formula	system	method	remark	result
third intermediate in the aqueous cleavage of the Si-O bond of Si(OH)F2-OSiH3 (a cluster model of SiO2) by NH3	3 further explicit waters, etchant at 1 mol/L, associative path; at this point: adduct	B3LYP-D4/C-PCM	-	Si-O distance (bond to the leaving group) 1.985 Å; Si-N distance (new bond) 1.946 Å; angle between the new bond and the bond to the leaving group 85 degrees
O1 Zn1	substitutional Mn impurity at the Zn site	DFT-r2SCAN	-	distance from the Mn atom to its nearest neighbour, O (charge +3) 1.73 Å; displacement of the Mn atom from the lattice site (charge +3) 0.01 Å; distance from the Mn atom to its nearest neighbour, O (charge +2) 1.80 Å; displacement of the Mn atom from the lattice site (charge +2) 0.06 Å; distance from the Mn atom to its nearest neighbour, O (charge +1) 1.90 Å; displacement of the Mn atom from the lattice site (charge +1) 0.04 Å
W(110) (clean surface)	Cl atom (in ClSi; bonded to Si) of reacted Si2Cl6 (split into ClSi (on W), Cl2Si (on W) and 3 × Cl (on W)), surface coverage 0.88 nm⁻²	PBEsol ΔSCF on r2SCAN+rVV10 geometries	its lab check passed, but had no case like this; other products may be lower	core-level Cl 2p3/2 binding energy (from the Fermi level, calibrated to one measured line) 199.04 eV
XeF2/chlorinated m-HfO2(-111) with 2.3 terminal + 6.9 bridging Cl nm⁻²	adsorbed as the whole molecule, 0.76 per square nanometre	ωB97M-V//r2SCAN+rVV10	not checked against measurements; at best metastable, as a reacted form is lower in r2SCAN+rVV10	adsorption energy (negative if bound) -0.38 eV